Calculated properties

r2SCAN+rVV10 run on amorphous Al2O3 with 7.2 OH per nm², reaction O-[C3H9Si]* + GaMe3 → O-GaMe2* + [C3H9Si]Me (GaMe3 = trimethylgallium) at a full inhibitor layer of (dimethylamino)trimethylsilane (bound by SiMe3(NMe2) + H* → SiC3H9* + C2H7N; 2.7 per nm²), 1.11 nm² cell (remark: one patch of a glass that a learned potential made; the slab has a lower form) finished: d_TS(Si–C), reacting atoms = 2.15 Å, d_TS(Ga–O), reacting atoms = 1.91 Å, d_TS(Si–O), reacting atoms = 1.86 Å, d_TS(Ga–C), reacting atoms = 2.29 Å
r2SCAN+rVV10 run on a-HfO2 with a surface OH coverage of 6.7 per nm², reaction O-[C3H9Si]* + Hf(MeCp)2Me(OMe) → O-Hf(MeCp)2(OMe)* + [C3H9Si]Me (Hf(MeCp)2Me(OMe) = methoxo(methyl)bis(methylcyclopentadienyl)hafnium) at a full inhibitor layer of (dimethylamino)trimethylsilane (bound by SiMe3(NMe2) + H* → SiC3H9* + C2H7N; 2.5 per nm²), 1.19 nm² cell (remark: a spectator ligand has slipped on or left its metal; an unconfirmed saddle; one patch of a glass that a learned potential made) finished: d_TS(Si–C), reacting atoms = 2.15 Å, d_TS(Hf–O), reacting atoms = 2.68 Å, d_TS(Si–O), reacting atoms = 1.81 Å, d_TS(Hf–C), reacting atoms = 2.34 Å